1. Zr3CoGe2 [Pnma]: PET-OMat-S (machine-learned potential) energy of formation -0.71 eV/atom
2. Ga3AlAs2Sb2 [Amm2]: r²SCAN energy of formation -0.33 eV/atom
3. ordered TiTa0.5Nb1.5 [P-1]: PET-OMat-S (machine-learned potential) energy of formation 0.03 eV/atom
4. Au2AgIn [I-4m2]: r2SCAN+SOC (remark: doubtful: it includes the strain energy of another functional's geometry) energy of formation -0.15 eV/atom
5. MgHfNi [P-62m]: SevenNet-0 (machine-learned potential) energy of formation -0.22 eV/atom
6. CdZnS2 [Pmn21]: vdW-DF-C09 (remark: doubtful: it includes the strain energy of another functional's geometry) energy of formation -0.76 eV/atom
7. Zr4SnSiGe2 [Cm]: LDA (remark: doubtful: it includes the strain energy of another functional's geometry) energy of formation -0.80 eV/atom
8. SnGeS3 [P21/c]: r²SCAN (remark: doubtful: it includes the strain energy of another functional's geometry) energy of formation -0.45 eV/atom
9. PtPd8Sn2 [Immm]: r2SCAN+SOC (remark: doubtful: it includes the strain energy of another functional's geometry) energy of formation -0.34 eV/atom
10. PbCdHg2Se4 [I-42m]: PBEsol energy of formation -0.28 eV/atom
11. Ca4Pd4As3P [Fmm2]: PBEsol energy of formation -0.98 eV/atom
12. TaW5Pt2 [P-4m2]: PET-OMAD-S (machine-learned potential) energy of formation -0.07 eV/atom